Simulation summary

* SrUO₄ in #166: B1WC computed minimum vertical band gap 3.789 eV
* Zr₂SnS₂Se₄ in #156, -1.2% uniaxial strain along [11-20]: rVV10 (remark: doubtful: the gap is so narrow that the bands may be crossed or inverted) computed minimum vertical band gap 0.752 eV
* ZnN₂F₂ in #12, at 0.5 GPa: DFT-LDA computed minimum vertical band gap 4.877 eV
* AlBAs₂ in #160, +2% biaxial strain in the (0001) plane, other dimensions held: PBEsol0 computed minimum vertical band gap 1.722 eV
* ordered Ga₀.₅Al₀.₅Te in #62: TASK computed minimum vertical band gap 2.272 eV
* LaAuS₂ in #51: HISS computed minimum vertical band gap 1.523 eV, directionally averaged hole effective mass (harmonic mean) 0.463 m_e, G_VRH 26.46 GPa, Hill Young's modulus EH 68.21 GPa, ν_VRH 0.289, polycrystalline longitudinal sound velocity 3.692 km s⁻¹
* LiYPdSi in #216: HSE computed minimum vertical band gap 1.181 eV
* Pb₂Sn₂HgS₅ in #8, +1.5% biaxial strain in the (010) plane: RS-DDH+SOC computed minimum vertical band gap 0.826 eV
* CuCNSe in #160, on the lattice of CuCNS: evGW0@r2SCAN computed minimum vertical band gap 3.151 eV
* wurtzite ZnSe in P63mc, +2% biaxial strain in the (11-20) plane: GW (G0W0@HSE06) computed minimum vertical band gap 2.698 eV; vs expt.: unstrained ZnSe (wurtzite, P63mc): band gap = 2.8 eV (300 K, direct)
* elpasolite Cs2KAlF6 in Fm-3m: r²SCAN computed minimum vertical band gap 7.973 eV
* Ba₄PbO₅ in #79: WC computed minimum vertical band gap 2.623 eV
* ZnGeS3 in R-3: evGW0@r2SCAN computed minimum vertical band gap 2.405 eV
* cotunnite HfO₂: vdW-DF-cx computed minimum vertical band gap 3.370 eV; vs expt.: HfO2 (phase not stated): smallest direct gap = 5.9 eV
* Ba₂H₂O₂ClBr in #156, on the lattice of Sr2H2O2ClBr: HSE computed minimum vertical band gap 6.336 eV
* B1 BaTe, +0.75% biaxial strain in the (001) plane: GLLB-SC computed minimum vertical band gap 3.667 eV